| formula | system | functional | remark | electron affinity E$_{vac}$ − E$_C$ (bulk E$_C$, avg. of both faces) [eV] |
|---|---|---|---|---|
| antipolar Pbca Hf$_{0.5}$Zr$_{0.5}$O$_2$ (100) slab in vacuum (6 cation layers) | indexing cell: 10.0 × 5.2 × 5.1 Å, cation order: alternating Hf/Zr planes, NH$_3$ coverage: 2 per 27 Å² cell on each face | r²SCAN+rVV10 | not checked against measurements; sensitive to the arrangement of H; the k-mesh can miss a band edge | 0.15 |
| substrate-free film of 10 cation planes cut parallel to (110) from a halite-type AlN crystal (Fm-3m) | 2×2 slab model with a 46 Å² cross section, 5 H$_2$O added to each of its two faces | r²SCAN+rVV10 | not checked against measurements; some molecules are loosely bound and turn easily; sensitive to the arrangement of H; the k-mesh can miss a band edge | -2.62 |